orthorhombic Sc5CoRh2 (Pbam) was studied in r²SCAN, where its maximum local spin magnetic moment μ_spin within a sphere equals 1.00 μ_B and its energy of the lowest competing magnetic order relative to the lowest altermagnetic order equals -6.4 meV per magnetic atom.